Computed values

crystal & symmetry & functional & remark & energy of formation [eV/atom] \\
\hline
Ag3 F1 Se1 & R3, No. 146 & SevenNet-0 (machine-learned potential) & - & -0.43 \\
Ga6As5Sb & P3m1 & PBEsol & - & -0.25 \\
Au1 Mo1 Pt2 & P4/mmm, No. 123 & r2SCAN & - & -0.24 \\
Zr3VIn2C2 & P3m1 & PBEsol & - & -0.65 \\
MgY3O & Pm-3m & r2SCAN & - & -1.33 \\
Mg4 Se3 Te1 & R3m, No. 160 & PET-OMat-S (machine-learned potential) & - & -1.14 \\
As1 H1 Ti1 & F$\bar{4}$3m, No. 216 & r2SCAN & - & -0.07 \\
Hf1 Mo1 Rh1 Zr1 & P4mm, No. 99 & PBEsol & - & -0.48 \\
LiRuPdIn & F-43m & r2SCAN & - & -0.13 \\
Cu2CrAlO4 & C2/m & mBEEF & doubtful: it includes the strain energy of another functional's geometry & -2.02 \\
Ge4SSe2Te & P2/m & r2SCAN & - & -0.07 \\
Cd5HgTe6 & P3m1 & HSE06 & doubtful: it includes the strain energy of another functional's geometry & -0.54 \\
quaternary Heusler VFeCoSi & - & PBEsol & - & -0.54 \\
N6 Nb1 Ti2 Zr3 & C2/m, No. 12 & SevenNet-0 (machine-learned potential) & - & -1.58 \\
Br5 Cs2 O1 Ta1 & I4mm, No. 107 & PBEsol & - & -1.76 \\
Ca2Ni3Sn & R-3m & PBEsol & - & -0.30 \\
Rh3 Sb1 Zn2 & P$\bar{3}$m1, No. 164 & r2SCAN & - & -0.47 \\
Al1 Cu1 Se1 Te1 & I2$_1$2$_1$2$_1$, No. 24 & SCAN & doubtful: it includes the strain energy of another functional's geometry & -0.53 \\
BeCu2SnTe4 & I-42m & HSE06 & - & -0.31 \\
MgCdS2 & I41/amd & PET-OMAD-S (machine-learned potential) & - & -1.00 \\
Ba2 Ca4 Mg3 Sr3 & C2/m, No. 12 & PET-MAD-S 1.6 (machine-learned potential) & - & 0.00 \\
In1 V2 & I4/mmm, No. 139 & HSE06 & - & -0.04 \\
Lu1 Pd1 & Cmcm, No. 63 & AM05 & - & -0.87 \\
As2 Ca1 & P2$_1$/m, No. 11 & HSE06 & doubtful: it includes the strain energy of another functional's geometry & -0.81 \\
Se6 Sn1 Ti1 Zr1 & P3m1, No. 156 & rVV10 & - & -0.87 \\
I6 In1 K3 Tl2 & Cm, No. 8 & BEEF-vdW & - & -1.24 \\
S1 Y2 & P6$_3$mc, No. 186 & SevenNet-l3i5 (machine-learned potential) & - & -1.31 \\
TiNb2WN4 & P3m1 & HSE06 & - & -1.12 \\
Ag2 Ca1 Ga1 S4 & I$\bar{4}$2m, No. 121 & r2SCAN & - & -0.92 \\
MgCdZnSeS2 & C2 & PBEsol & - & -0.90 \\
Ga4 Sc1 Zr1 & F$\bar{4}$3m, No. 216 & r2SCAN-L & - & -0.47 \\
Ge2 Si3 & R$\bar{3}$m, No. 166 & PET-OMAD-S (machine-learned potential) & - & 0.01 \\